Simulation summary

Formula; Space group; System; Method; Remark; Result
SnSi2O6; C2; -1% uniaxial strain along [100]; PBE; -; atomic volume 14.8 Å³ per atom
Li2Ni3Ga; R-3m, #166; +2% biaxial strain in the (10-10) plane; PBEsol; -; "c-axis lattice parameter 11.89 angstrom; crystal density 5.540 g/cm³; mean nearest-neighbour distance 2.494 angstrom; distance from gallium to the closest atom in its first coordination shell 2.406 angstrom; longest Ga–neighbour distance in the first coordination sphere 2.414 angstrom; lattice strain Δd/d_0 of the (10-10) planes -1.350 %"
Ba2SrTi3O9; Cmmm, #65; -; LAK; -; theoretical bandgap energy 2.38 eV
Mn3Fe9Co4; Pmmm, #47; -; PBE; -; "lattice parameter along the a axis 5.666 angstrom; b-axis lattice constant 5.669 angstrom; c-axis lattice parameter 5.679 angstrom; crystal density 8.221 g/cm³; mean nearest-neighbour distance 2.453 angstrom; distance from cobalt to the closest atom in its first coordination shell 2.455 angstrom"
ZnSnBr6; -; 2D slab, +2% biaxial strain in its plane; RPBE+D3; -; electron affinity χ 5.14 eV
WReSe3Te; P3m1; -; PBE+D3(BJ); -; atomic volume 21.0 Å³ per atom
scheelite-type BiAsO4; -; -; PBE; -; average electron effective mass 0.58 mₑ
CsTlTiH6; P3m1; -; PBE; -; formation energy 0.08 eV atom⁻¹
Li2TaNbO6; P4/m; -; PBE; -; formation energy -2.57 eV atom⁻¹
Ca2SnSe6O; -; sheet; PBE+D3; doubtful; VBM depth below vacuum 6.02 eV
SnSi3O8; Immm, #71; -; PBEsol; -; "directionally averaged hole effective mass (harmonic mean) 1.317 mₑ; energy relative to the Cmmm ordering 10.88 meV per atom"
PbSiPAs; R3m, #160; -; MACE-MPA-0+D3(BJ) (machine-learned potential); -; atomic volume 26.4 Å³ per atom
Ca2CoAg; P4/mmm, #123; -; PBEsol; -; formation energy 0.13 eV atom⁻¹
SnSiO4; I41md, #109; -; BLYP; -; average electron effective mass 0.31 mₑ
Ga2AlSb3; Imm2; -; PBE0@PBE; -; theoretical bandgap energy 1.40 eV
AgNbS3; R3c, #161; -; revPBE; -; theoretical lowest direct band-gap energy E_dir 0.486 eV